Relaxed structures from a DFT study of these cases:
- bulk polar (Pca21) Hf0.5Zr0.5O2; ordered alloy, stress-free
- bulk CsCl-type RuAl; stress-free
- a shorted capacitor of polar (Pca21) Hf0.5Zr0.5O2 (001) between RuAl(110) electrodes; 8 cation planes thick, ordered alloy, CsCl-type RuAl strained to fit the film, abrupt single-domain model

They can include metastable forms, forms that only their symmetry keeps from distorting, and reference structures, such as a clean host or a free molecule. Many lattices were held, and may come from another functional. Learned potentials proposed many of the starting structures, and made any amorphous part.

A periodic stack of film and electrode (30 Al, 24 Hf, 90 O, 30 Ru and 24 Zr atoms), relaxed in r2SCAN+rVV10 with its third lattice vector free:
198
Lattice="5.2453 0 0 0.0046 15.1053 0 0.2219 5.9708 30.771" pbc="T T T"
Hf 5 15.012 0.086
O 0.783 1.568 0.721
O 3.544 6.056 0.715
O 0.848 6.616 0.681
O 3.409 11.011 0.66
O 3.38 0.969 0.779
O 0.766 11.605 0.767
O 1.443 4.012 1.133
O 1.365 14.028 1.139
O 4.081 3.562 1.153
O 4.06 8.669 1.188
O 1.402 8.994 1.248
O 4.008 13.603 1.275
Hf 0.184 2.6 2.42
Zr 2.837 4.988 2.391
Hf 0.182 7.628 2.427
Zr 2.79 9.999 2.457
Hf 0.167 12.653 2.486
Zr 2.761 15.024 2.481
O 4.536 0.946 3.239
O 1.897 1.589 3.243
O 1.925 6.636 3.203
O 1.921 11.671 3.239
O 4.56 5.992 3.256
O 4.535 11.021 3.268
O 3.846 3.615 3.706
O 1.209 3.96 3.705
O 3.839 8.644 3.728
O 1.194 14.025 3.732
O 1.192 8.981 3.75
O 3.835 13.687 3.774
Zr 2.477 2.61 4.972
Hf 5.102 4.94 4.971
Zr 2.473 7.62 4.981
Hf 5.093 9.968 5.001
Zr 2.478 12.659 5.013
Hf 5.088 15.029 4.995
O 3.359 5.945 5.744
O 0.728 1.574 5.779
O 0.729 6.6 5.777
O 3.355 10.981 5.768
O 0.722 11.635 5.79
O 3.357 16.024 5.754
O 4.066 3.588 6.264
O 1.424 3.953 6.258
O 4.061 8.618 6.277
O 1.421 8.982 6.28
O 4.069 13.664 6.294
O 1.423 14.022 6.278
Hf 0.181 2.607 7.516
Zr 2.799 4.96 7.514
Hf 0.181 7.635 7.523
Zr 2.794 9.988 7.534
Hf 0.183 12.676 7.536
Zr 2.805 15.03 7.529
O 4.546 5.981 8.31
O 1.921 6.642 8.283
O 4.544 11.021 8.328
O 1.92 11.671 8.304
O 4.554 16.056 8.322
O 1.924 16.711 8.286
O 3.856 3.605 8.806
O 1.211 3.966 8.797
O 3.851 8.637 8.815
O 1.207 8.996 8.819
O 3.86 13.676 8.822
O 1.22 14.032 8.821
Zr 2.487 2.595 10.05
Hf 5.094 4.944 10.056
Zr 2.472 7.625 10.062
Hf 5.094 9.982 10.064
Zr 2.492 12.667 10.074
Hf 5.112 15.02 10.068
O 3.348 5.95 10.822
O 0.717 6.605 10.847
O 3.376 16.026 10.838
O 3.366 10.987 10.853
O 0.736 11.626 10.878
O 0.754 16.672 10.858
O 1.434 3.947 11.315
O 4.059 8.631 11.349
O 4.071 3.593 11.36
O 1.417 8.975 11.361
O 4.091 13.656 11.352
O 1.446 14.018 11.36
Hf 0.21 2.621 12.594
Zr 2.791 4.953 12.603
Hf 0.156 7.63 12.598
Zr 2.788 9.973 12.603
Hf 0.216 12.678 12.616
Zr 2.855 15.027 12.609
O 4.523 5.973 13.391
O 1.878 6.636 13.388
O 1.929 11.666 13.378
O 4.593 16.055 13.401
O 1.918 16.675 13.434
O 4.504 11.065 13.503
O 1.245 4.003 13.828
O 3.888 3.568 13.907
O 3.838 8.607 13.886
O 1.18 9.02 13.907
O 3.958 13.67 13.88
O 1.32 14.042 13.891
Zr 2.536 12.678 15.133
Hf 4.99 4.911 15.164
Zr 2.305 7.628 15.187
Hf 4.982 9.92 15.174
Hf 5.19 15.032 15.157
Zr 2.471 17.714 15.172
O 3.588 6.241 16
O 1.124 11.285 15.999
O 3.844 16.378 16.017
O 1.099 3.725 16.232
O 0.967 6.267 16.178
O 1.246 16.29 16.248
O 3.733 11.315 16.275
O 3.927 13.884 16.34
O 3.611 8.828 16.351
O 1.305 13.787 16.406
O 3.731 3.807 16.514
O 1.012 8.794 16.458
Hf 2.264 5.072 17.49
Hf 2.315 10.148 17.469
Zr 5.213 12.478 17.486
Hf 2.714 15.106 17.502
Zr 5.162 17.552 17.549
Zr 4.758 7.521 17.579
Ru 1.044 11.298 19.51
Ru 2.889 6.3 19.618
Ru 4.406 16.305 19.626
Ru 1.055 18.848 19.634
Ru 4.528 8.846 19.668
Ru 2.746 13.78 19.683
Al 1.883 8.707 19.911
Al 3.661 11.331 19.867
Al 1.796 16.343 19.939
Al 3.657 18.851 19.892
Al 0.257 6.193 19.955
Al 0.152 13.909 19.95
Al 1.928 5.003 21.831
Al 3.679 7.529 21.816
Al 3.598 15.054 21.83
Al 5.392 17.604 21.835
Ru 4.535 4.982 21.876
Ru 1.045 7.529 21.901
Al 0.173 10.067 21.854
Ru 2.775 10.053 21.872
Al 1.877 12.532 21.854
Ru 4.519 12.558 21.888
Ru 0.995 15.078 21.948
Ru 2.771 17.586 21.879
Al 5.406 6.25 23.914
Ru 2.797 6.262 23.884
Al 1.909 8.81 23.928
Ru 4.519 8.779 23.889
Ru 1.023 11.294 23.94
Al 3.647 11.319 23.947
Ru 2.739 13.817 23.909
Ru 4.532 16.315 23.89
Al 3.664 18.819 23.949
Ru 1.049 18.857 23.914
Al 5.361 13.77 23.994
Al 1.913 16.359 23.993
Ru 1.03 7.523 25.931
Al 5.365 10.012 25.949
Al 3.634 15.07 25.912
Al 3.649 7.529 25.974
Ru 2.774 10.048 26.005
Al 1.872 12.567 26.002
Ru 2.815 17.601 26.039
Al 5.433 17.585 25.985
Al 1.955 20.131 25.953
Ru 4.567 20.11 25.98
Ru 4.461 12.547 26.064
Ru 0.985 15.053 26.054
Al 5.311 6.421 27.844
Al 1.962 8.657 27.85
Ru 0.884 11.238 28.04
Ru 4.377 16.361 28.042
Al 3.914 18.879 28.037
Ru 2.774 6.2 28.093
Ru 4.535 8.866 28.119
Al 3.475 11.364 28.106
Al 0.214 13.643 28.052
Ru 2.761 13.921 28.054
Al 1.725 16.367 28.072
Ru 1.285 18.813 28.077
O 1.035 20.744 29.187
O 1.147 9.394 29.365
O 4.454 14.489 29.353
O 3.648 10.191 29.57
O 1.816 15.264 29.574
O 3.779 19.998 29.585
Hf 5.396 10.924 30.633
Zr 2.753 8.59 30.663
Zr 2.729 13.647 30.716
Hf 5.355 15.95 30.69
Zr 2.655 18.58 30.708

A periodic stack of film and electrode (30 Al, 24 Hf, 90 O, 30 Ru and 24 Zr atoms), relaxed in r2SCAN+rVV10 with its third lattice vector free:
198
Lattice="5.2453 0 0 0.0046 15.1053 0 2.3367 5.6423 30.6617" pbc="T T T"
Hf 4.876 5.088 0.017
Zr 2.459 12.528 0.031
Hf 5.068 15.031 0.049
Zr 2.269 7.675 0.09
Hf 5.008 10.04 0.059
O 3.366 0.939 0.693
O 0.712 1.58 0.766
O 3.261 6.016 0.78
O 0.654 6.63 0.845
O 0.735 11.615 0.786
O 3.396 11.019 0.9
O 1.247 4.03 1.083
O 3.974 13.622 1.142
O 1.336 14.048 1.118
O 3.901 3.592 1.166
O 3.925 8.615 1.166
O 1.267 9.068 1.245
Hf 5.296 2.632 2.456
Zr 2.631 4.975 2.498
Hf 5.311 12.674 2.503
Zr 2.688 15.069 2.461
Hf 5.282 7.658 2.559
Zr 2.695 10.011 2.589
O 4.443 0.956 3.208
O 1.814 1.646 3.196
O 1.819 11.712 3.228
O 4.404 5.979 3.253
O 1.788 6.674 3.257
O 4.462 11.015 3.299
O 3.717 3.613 3.735
O 1.069 3.992 3.717
O 3.736 13.688 3.709
O 1.094 14.067 3.705
O 3.744 8.628 3.78
O 1.096 9.027 3.796
Zr 2.342 2.614 5.029
Hf 4.949 4.957 5.035
Zr 2.362 12.691 5.036
Hf 4.976 15.039 5.008
Zr 2.331 7.639 5.085
Hf 4.971 9.996 5.088
O 0.582 1.623 5.742
O 3.204 5.928 5.745
O 3.198 10.961 5.724
O 0.587 11.701 5.738
O 3.215 16.013 5.699
O 0.565 6.651 5.764
O 3.915 3.583 6.296
O 1.272 3.994 6.288
O 3.91 8.612 6.321
O 1.267 9.019 6.327
O 3.933 13.665 6.262
O 1.285 14.071 6.253
Hf 5.308 12.693 7.548
Hf 5.31 2.636 7.564
Zr 2.679 4.968 7.589
Hf 5.299 7.655 7.597
Zr 2.684 9.997 7.597
Zr 2.68 15.05 7.551
O 4.466 10.975 8.238
O 1.838 11.74 8.197
O 4.456 16.04 8.243
O 1.816 1.658 8.262
O 4.447 5.946 8.286
O 1.823 6.688 8.253
O 3.755 3.589 8.849
O 3.756 13.671 8.792
O 1.114 14.077 8.774
O 1.106 4 8.855
O 3.757 8.612 8.852
O 1.111 9.03 8.853
Zr 2.338 2.643 10.124
Hf 4.953 4.96 10.126
Zr 2.327 7.653 10.134
Hf 4.947 9.977 10.11
Zr 2.357 12.666 10.066
Hf 4.989 15.033 10.052
O 3.166 10.921 10.704
O 5.777 11.732 10.677
O 3.227 16.023 10.734
O 3.181 5.908 10.783
O 5.793 6.678 10.783
O 5.842 16.717 10.855
O 3.929 13.683 11.311
O 1.284 14.066 11.27
O 3.914 3.579 11.411
O 1.263 4.008 11.414
O 3.879 8.599 11.388
O 1.241 9.039 11.387
Hf 5.299 12.655 12.536
Zr 2.655 15.069 12.538
Hf 5.297 7.676 12.646
Hf 5.338 2.646 12.668
Zr 2.701 4.99 12.676
Zr 2.691 9.985 12.665
O 1.882 11.801 13.056
O 1.843 6.729 13.245
O 4.496 10.912 13.158
O 4.496 5.91 13.307
O 1.873 16.796 13.318
O 4.415 16.077 13.386
O 1.105 14.098 13.744
O 3.734 13.684 13.814
O 3.792 8.574 13.934
O 1.101 9.047 13.932
O 3.812 3.57 13.975
O 1.157 4.014 14.005
Zr 2.31 12.64 14.998
Hf 4.952 14.929 15.046
Hf 4.902 4.988 15.223
Zr 2.297 7.675 15.17
Hf 4.904 9.992 15.198
Zr 2.376 17.803 15.217
O 2.983 10.785 15.398
O 5.659 11.844 15.395
O 3.12 5.902 15.708
O 5.785 6.67 15.811
O 6.118 16.515 15.756
O 6.462 14.009 16.189
O 3.639 16.242 16.271
O 3.813 13.677 16.359
O 3.737 8.529 16.498
O 6.404 9.044 16.481
O 3.79 3.668 16.589
O 6.356 3.891 16.569
Hf 5.305 12.645 17.43
Hf 5.147 17.423 17.355
Zr 2.649 10.153 17.521
O 4.614 10.72 17.464
Hf 5.215 7.679 17.634
Zr 2.472 14.961 17.583
O 1.992 12.052 17.685
Zr 2.519 5.032 17.802
O 4.503 5.77 18.261
O 1.786 6.917 18.27
O 1.742 16.826 18.279
O 5.764 14.444 18.486
Ru 5.543 9.511 19.822
Ru 3.866 14.562 19.773
Al 2.841 16.971 19.829
Al 4.79 4.54 19.851
Ru 2.049 11.846 19.862
Ru 5.403 17.224 19.93
Ru 3.777 6.949 19.952
Al 6.466 7.053 20.092
Al 6.538 14.311 20.13
Ru 2.149 4.394 20.174
Al 2.943 9.452 20.237
Al 4.638 11.99 20.217
Ru 3.76 18.313 21.942
Ru 5.528 5.719 21.976
Al 2.953 13.273 22.002
Ru 2.039 15.781 21.951
Al 4.652 15.791 22.004
Al 2.928 5.792 22.146
Ru 2.046 8.22 22.093
Al 4.681 8.254 22.051
Al 6.392 10.705 22.064
Ru 3.774 10.761 22.144
Ru 5.575 13.247 22.116
Al 6.338 18.252 22.134
Al 2.901 17.04 24.048
Ru 2.005 4.445 24.116
Al 4.627 4.443 24.061
Al 6.395 6.953 24.105
Ru 2.062 12.017 24.12
Ru 3.823 14.531 24.086
Al 6.453 14.557 24.097
Ru 5.511 17.007 24.123
Ru 3.798 6.982 24.163
Al 2.918 9.476 24.151
Ru 5.548 9.488 24.179
Al 4.688 12.005 24.157
Ru 5.508 5.699 26.138
Al 2.945 13.291 26.128
Ru 2.041 15.789 26.147
Ru 3.77 18.283 26.13
Al 2.88 5.686 26.18
Ru 2.043 8.224 26.172
Al 4.666 8.221 26.232
Ru 3.825 10.752 26.182
Al 6.477 10.788 26.214
Ru 5.562 13.288 26.165
Al 4.647 15.762 26.232
Al 6.388 18.279 26.161
Al 6.337 6.925 28.135
Al 4.842 11.919 28.137
Al 4.572 19.606 28.123
Al 2.996 9.51 28.156
Al 6.313 14.578 28.175
Al 2.958 17.029 28.16
Ru 3.711 6.973 28.29
Ru 2.205 12.107 28.323
Ru 5.573 17.133 28.331
Ru 7.212 19.555 28.33
Ru 5.641 9.441 28.351
Ru 3.693 14.369 28.407
Zr 4.725 8.224 30.634
